First-principles data

HSE06 predicts that Cd3CsNaO4 (Cm, monoclinic) has a theoretical E_g of 1.98 eV.

HSE06 gives Br5Cl3TaTl (P1, triclinic) a theoretical E_g of 2.64 eV.

r2SCAN gives Br2CdSeSn (Cmcm, orthorhombic) a theoretical E_g of 2.44 eV.

vdW-DF-cx gives Cl3In2Tl (Cmcm, orthorhombic) a theoretical E_g of 1.33 eV.

r2SCAN gives Ca6GeNi (Amm2, orthorhombic) a theoretical E_g of 0.00 eV.

r2SCAN gives CaY2Sb2Te3 (I4/mmm) a theoretical E_g of 0.00 eV.

HSE06 predicts that AgAuS (Pbcm) has a theoretical E_g of 1.30 eV.

HSE06 gives NaCl-type AsTb (remark: 4f levels left out) a theoretical E_g of 0.00 eV.

r2SCAN+rVV10 gives B2STi2 (P63/mmc, hexagonal) a theoretical E_g of 0.00 eV.

HSE06 gives Mg2GeO4 (Pnma) a theoretical E_g of 5.51 eV. In the lab, Mg2GeO4 (spinel, Fd-3m) shows an optical gap of 5.1 eV (film, spectroscopic ellipsometry).

HSE06 gives H3I3OPb (R-3, rhombohedral) a theoretical E_g of 3.63 eV.

r2SCAN gives Ga6Ge2SiS3 (P3m1) a theoretical E_g of 0.00 eV.